## tetragonal VCoNiGa [No. 119]
r²SCAN results
maximum ρλ over the transport axes: 18.4 ×10⁻¹⁶ Ω m²
spin polarization P of the electric current: 97 %